Simulation summary

Nb3Mo2Ru, (010) film, about 14 Å thick ({110} on the underlying cubic axes) | LDA | work function φ 4.63 eV